compound  space group  case  functional  remark  initial-state term of ΔEB(W 4f) (reference: W on the Ga site, defect charge +3) [eV]
indium gallium zinc oxide  P2/m  tungsten substitutional on indium, Ga and Zn ordered in rows, charge +3, on the In site with 6 O at 2.15 to 2.21 Å, atom: W with 6 O at 1.87 to 2.04 Å, part of the defect  r2SCAN ΔSCF  such values missed their lab check, which had only other elements  -0.18